band alignment in G0W0 (on r²SCAN's bands) run on Ca3Sn2O7 (space group Cmc21), (100) surface finished: electron affinity from one-shot GW = 1.37 eV